Computed values

CoB (Cmcm) was studied in TPSS, where its D(E) averaged from about 0.2 eV below to about 0.2 eV above E<sub>F</sub> equals 0.351 states/eV per atom and its mean Fermi speed equals 3.191 10⁵ m/s.
CoCu8 (I4/mmm) was studied in HISS, where its D(E) averaged from about 0.2 eV below to about 0.2 eV above E<sub>F</sub> equals 0.226 states/eV per atom, its spin polarization P close to the Fermi level equals -3.53 % and its max. atomic spin moment m<sub>s</sub> equals 1.974 μ_B.
Nb7Ir (I4/mmm) (on the lattice of V7Ir) was studied in DFT (LDA), where its D(E) averaged from about 0.2 eV below to about 0.2 eV above E<sub>F</sub> equals 0.581 states/eV per atom.
Sr<sub>2</sub>MnO<sub>3</sub> (strontium manganese oxide) (No. 71) (uniaxial strain ∥ [010]: +1%, transverse dimensions constant) was studied in DFT (LDA), where its D(E) averaged from about 0.2 eV below to about 0.2 eV above E<sub>F</sub> equals 0.193 states/eV per atom, its spin polarization P close to the Fermi level equals -31.35 % and its max. atomic spin moment m<sub>s</sub> equals 3.145 μ_B.